First-principles data

luzonite Ga₀.₇₅Al₀.₂₅As, substitutional Ag impurity at the Al site, ordered structure, atoms exchanged with the bulk elements by rev-vdW-DF2 with HSE06 band edges (remark: not checked against measurements) → defect formation enthalpy with the Fermi energy at midgap 2.48 eV, favored charge state for the Fermi level at the gap center -1 e
Bi3SbTe6 (space group R-3m), interstitial Au, an ordered alloy, with the pure elements as reservoirs by rev-vdW-DF2 with HSE06 band edges (remark: a lower state may be missing; not checked against measurements) → defect formation enthalpy with the Fermi energy at midgap 0.82 eV, favored charge state for the Fermi level at the gap center 1 e
ordered In₀.₅Al₀.₅P (space group P-4m2), substitutional Ca impurity at the Al site, atoms exchanged with reservoirs of the pure elements by r2SCAN with HSE06 band edges (remark: not converged with the cell's size; not checked against measurements) → defect formation enthalpy with the Fermi energy at midgap 0.30 eV, favored charge state for the Fermi level at the gap center -1 e
ordered Ga₀.₅Al₀.₅Sb (space group P-4m2), substitutional Er impurity at the Ga site, ordered structure, atoms exchanged with the bulk elements by HSE06 (remark: the guest's 4f shell is frozen; not checked against measurements) → defect formation enthalpy with the Fermi energy at midgap -0.09 eV, favored charge state for the Fermi level at the gap center 0.00 e, defect formation energy at the valence band maximum (q = 0) -0.09 eV
ordered In₀.₂₅Al₀.₇₅P (space group P-43m), substitutional Ag impurity at the In site, ordered structure, atoms exchanged with the bulk elements by r2SCAN with HSE06 band edges + a polaron self-interaction correction (remark: not checked against measurements) → defect formation enthalpy with the Fermi energy at midgap 2.41 eV, favored charge state for the Fermi level at the gap center -1 e
ordered Ga₀.₇₅Al₀.₂₅P (space group P-43m), substitutional Mn impurity at the Al site, ordered structure, atoms exchanged with the bulk elements by r2SCAN with HSE06 band edges (remark: not checked against measurements) → defect formation enthalpy with the Fermi energy at midgap 0.98 eV, favored charge state for the Fermi level at the gap center -1 e
antimonselite (Sb₂Se₃), substitutional Te impurity at the Se site, 4c Wyckoff site, 3 Sb neighbors at an average of 2.87 Å, chemical potentials referenced to the elemental phases (Δμi = 0) by HSE06 (remark: not checked against measurements) → defect formation enthalpy with the Fermi energy at midgap 0.40 eV, favored charge state for the Fermi level at the gap center 0.00 e, defect formation energy at the valence band maximum (q = +2) -0.20 eV, defect formation energy at the valence band maximum (q = 0) 0.40 eV
ordered AlSb₀.₇₅As₀.₂₅ (space group P-43m), interstitial F, ordered structure, atoms exchanged with the bulk elements by HSE06 (remark: a lower state may be missing; not checked against measurements) → defect formation enthalpy with the Fermi energy at midgap -3.13 eV, favored charge state for the Fermi level at the gap center -1 e, defect formation energy at the valence band maximum (q = +1) -2.80 eV, defect formation energy at the valence band maximum (q = -1) -2.42 eV